Simulation summary

According to r2SCAN meta-GGA, TiCuSi2 (P4/nmm) has a net moment of 0.00 μB per atom.